1. amorphous-phase WO3, reaction W-O + HBr → W-Br + H-O of one molecule with one W-O bond, typical W–O bond (1.69 Å) whose attacked W has 5 O neighbours and whose leaving O has 1 W neighbours: PBE0-D3(BJ) on r2SCAN+rVV10 geometries (remark: barely checked against measurements; a learned potential made the glass; its cells are open ones, with large voids; probably about 0.2 eV too low, to judge by coupled cluster on molecules; the search is unsure in glasses with a metal; the attacked bond doesn't fully break) transition-state energy (relative to the free gas and the empty glass) 0.70 eV, activation barrier (from the molecule's lowest state beside the bond) 1.22 eV
2. amorphous-phase La2Si2O7, reaction La-O + H2 → La-H + H-O of one molecule with one La-O bond, averaged over 3 representative bonds: PBE0-D3(BJ) on r2SCAN+rVV10 geometries (remark: barely checked against measurements; a learned potential made the glass; probably about 0.2 eV too low, to judge by coupled cluster on molecules; the search is unsure in glasses with a metal; many such bonds gave no path; at some sites the attacked bond doesn't fully break) transition-state energy (relative to the free gas and the empty glass) 1.83 eV
3. amorphous-phase GeSe2, reaction Se-Se + H2 → Se-H + H-Se of one molecule with one Se-Se bond, averaged over 2 representative bonds: r2SCAN on r2SCAN+rVV10 geometries (remark: barely checked against measurements; a learned potential made the glass; probably about 0.2 eV too low, to judge by coupled cluster on molecules) transition-state energy (relative to the free gas and the empty glass) 1.86 eV, activation barrier (from the molecule's lowest state beside the bond) 1.78 eV
4. amorphous-phase SrTiO3, reaction Sr-O + NH3 → Sr-NH2 + H-O of one molecule with one Sr-O bond, low-product bond of 2.61 Å, the attacked Sr in 8-fold O coordination, the leaving O linked to 1 Ti and 3 Sr at 87°, 104° and 159° to the bond: r2SCAN+rVV10 (remark: barely checked against measurements; a learned potential made the glass; other bonds change too; probably about 0.2 eV too low, to judge by coupled cluster on molecules; the search is unsure in glasses with a metal; the attacked bond doesn't fully break) transition-state energy (relative to the free gas and the empty glass) 0.42 eV, activation barrier (from the molecule's lowest state beside the bond) 0.25 eV
5. amorphous SiOCN with 11 at.% H (Si40O40N18C10H14 model), reaction Si-N + HBr → Si-Br + H-N of one molecule with one Si-N bond, averaged over 3 representative bonds: PBE0-D3(BJ) on r2SCAN+rVV10 geometries (remark: barely checked against measurements; the glass is a bond-switching model; probably about 0.2 eV too low, to judge by coupled cluster on molecules; many such bonds gave no path; at some sites the attacked bond doesn't fully break) transition-state energy (relative to the free gas and the empty glass) 1.61 eV, activation barrier (from the molecule's lowest state beside the bond) 2.16 eV
6. bare Ti(0001) surface, reaction ZnEt2 → ZnEt* + Et* (dissociative adsorption), 1.19 nm² simulation cell: RPBE//r2SCAN+rVV10 (remark: r2SCAN+rVV10 missed its lab check on barriers; its electronic state is in doubt; r2SCAN+rVV10's magnetism here may be an artefact) transition-state energy (relative to the separated reactants) -0.20 eV, reverse barrier 1.17 eV
7. amorphous-phase As2Se3, reaction As-Se + HCl → As-Cl + H-Se of one molecule with one As-Se bond, at one 2.4 Å bond picked as typical, with the attacked As bonded to 3 Se, and the leaving Se to 1 Se and 1 As at an angle of 97° to the bond: r2SCAN+rVV10 (remark: barely checked against measurements; a learned potential made the glass; other bonds change too; probably about 0.2 eV too low, to judge by coupled cluster on molecules; the highest of 2 saddles; includes a lasting rearrangement of the glass) transition-state energy (relative to the free gas and the empty glass) 0.87 eV
8. porous organosilica glass (SiCOH) with Me/Si = 2/3 (simulation cell: Si27C18O45H54), reaction Si-CH3 + H2S → Si-SH + CH4 of one molecule with one Si-CH3 bond, one site picked for a low-lying TS, d(Si–C) = 1.84 Å, attacked Si bound to 3 O + 1 C, leaving C to 3 H + 1 Si, ∠Si–C–X = 111°, 111°, 111°: r2SCAN on r2SCAN+rVV10 geometries (remark: barely checked against measurements; the glass is a bond-switching model; probably about 0.2 eV too low, to judge by coupled cluster on molecules) transition-state energy (relative to the free gas and the empty glass) 2.30 eV, activation barrier (from the molecule's lowest state beside the bond) 2.51 eV
9. amorphous-phase GeSe, reaction Ge-Se + HF → Ge-F + H-Se of one molecule with one Ge-Se bond, lowest value found among bonds of this type: r2SCAN on r2SCAN+rVV10 geometries (remark: barely checked against measurements; a learned potential made the glass; probably about 0.2 eV too low, to judge by coupled cluster on molecules; the attacked bond doesn't fully break) transition-state energy (relative to the free gas and the empty glass) 0.35 eV
10. amorphous Si44O66 (SiOₓ, x = 1.5), reaction Si-O + HCl → Si-Cl + H-O of one molecule with one Si-O bond, one representative site, d(Si–O) = 1.63 Å, ∠Si–O–Si = 156°, attacked Si bound to 4 O, leaving O to 2 Si: r2SCAN+rVV10 (remark: barely checked against measurements; the glass is a bond-switching model; probably about 0.2 eV too low, to judge by coupled cluster on molecules) transition-state energy (relative to the free gas and the empty glass) 1.47 eV, activation barrier (from the molecule's lowest state beside the bond) 1.61 eV
11. Si22C22O33H66 model of organosilicate glass (SiCOH) with a methyl-to-silicon ratio of 1, reaction Si-CH3 + H2S → Si-SH + CH4 of one molecule with one Si-CH3 bond, chosen typical bond 1.84 Å, attacked Si first shell O at 1.62, 1.63, 1.63 Å plus C at 1.84 Å, leaving C 3×H + 1×Si inclined 111°, 111°, 111° to the bond: r2SCAN+rVV10 (remark: barely checked against measurements; the glass is a bond-switching model; probably about 0.2 eV too low, to judge by coupled cluster on molecules) transition-state energy (relative to the free gas and the empty glass) 2.31 eV, activation barrier (from the molecule's lowest state beside the bond) 2.57 eV
12. amorphous-phase ZnSnO3, reaction Sn-O + H2 → Sn-H + H-O of one molecule with one Sn-O bond, averaged over 2 representative bonds: rev-vdW-DF2 on r2SCAN+rVV10 geometries (remark: barely checked against measurements; a learned potential made the glass; probably about 0.2 eV too low, to judge by coupled cluster on molecules; the search is unsure in glasses with a metal; reducing the cations instead may be far more favourable; many such bonds gave no path; the molecule may have easier ways to react; at some sites the attacked bond doesn't fully break) transition-state energy (relative to the free gas and the empty glass) 1.81 eV
13. amorphous Si40O70 (SiOₓ, x = 1.75), reaction Si-Si + HBr → Si-Br + H-Si of one molecule with one Si-Si bond, local geometry of one site picked for a low-lying saddle point: 2.37 Å bond from the attacked Si (bound to 3 O, 1 Si) to the leaving Si (bound to 3 O, 1 Si, angles to the bond 107°, 110° and 112°): r2SCAN+rVV10 (remark: barely checked against measurements; the glass is a bond-switching model; other bonds change too; probably about 0.2 eV too low, to judge by coupled cluster on molecules) transition-state energy (relative to the free gas and the empty glass) 0.90 eV, activation barrier (from the molecule's lowest state beside the bond) 1.08 eV
14. amorphous-phase TiO2, reaction Ti-O + CH3OH → Ti-OCH3 + H-O of one molecule with one Ti-O bond, a single typical 1.97 Å bond between the attacked Ti (bound to 6 O) and the leaving O (bound to 3 Ti, angles to the bond 102° and 145°): rev-vdW-DF2 on r2SCAN+rVV10 geometries (remark: barely checked against measurements; a learned potential made the glass; other bonds change too; probably about 0.2 eV too low, to judge by coupled cluster on molecules; the search is unsure in glasses with a metal; the attacked bond doesn't fully break) transition-state energy (relative to the free gas and the empty glass) 3.61 eV
15. clean InN(0001)-(2×2) surface with In adatoms, reaction GeH4(g) → GeH3* + H* (dissociative adsorption; GeH3 goes to the In rest atom and H to the In adatom) at an adatom and the nearest rest atom (bare In and bare In), 1.30 nm² simulation cell: HSE06-D3(BJ)//r2SCAN+rVV10 (remark: r2SCAN+rVV10 missed its lab check on barriers; the path was followed in a higher electronic state) transition-state energy (relative to the separated reactants) 0.10 eV
16. a-Si:H supercell of composition H12Si108 (hydrogen atomic fraction 10%), reaction Si-H + NH3 → Si-NH2 + H2 of one molecule with one Si-H bond, averaged over 3 representative bonds: PBE0-D3(BJ) on r2SCAN+rVV10 geometries (remark: barely checked against measurements; a learned potential made the glass; some cells of the glass have a lower form; probably about 0.2 eV too low, to judge by coupled cluster on molecules) transition-state energy (relative to the free gas and the empty glass) 1.14 eV